Task: estimate the PBEsol on rescaled r²SCAN geometries result for (001) cleavage through a layer of substitutional P on Si sites in tetragonal moly disilicide (I4/mmm) (C11b-type structure, P coverage 2.44 nm⁻² (1 per 4 in-plane primitive cells), neutral supercell, cut across a 1.33 Å interplanar gap, both faces Si-terminated) (remark: not checked against measurements).
Answer: change in unrelaxed cleavage energy per P atom with respect to the pristine crystal -0.94 eV, peak cohesive stress in unrelaxed cleavage, approximated by the stress at r2SCAN's peak-stress opening 34.8 GPa and relative change in cohesive strength vs. the pure crystal (estimated at the r2SCAN peak-stress separation) -3.0 %